Calculated properties

Q: What does r2SCAN+rVV10 give for the reaction C4H12NOSi* + H2 → C4H13NOSi + H* at a full inhibitor layer of bis(dimethylamino)dimethylsilane (bound by SiMe2(NMe2)2 + H* → SiC4H12N* + C2H7N; 1.4 per nm²) on OH-covered Cu2O(100) (5.6 bridging OH per nm²), a model for native Cu oxide (1.43 nm² periodic slab model)?
A: The length of the new H-Cu bond in the product is 1.57 Å.